DFT results

With optB88-vdW//rev-vdW-DF2, we obtain for the surface reaction CH3N(CH2)CH3_ads → CH3N(CH2)CH2_ads + H_ads on single-crystal Mo(110) (remark: the same calculation in rev-vdW-DF2 missed its lab check) a forward barrier Ea,fwd, referenced to the adsorbed reactant of 0.72 eV.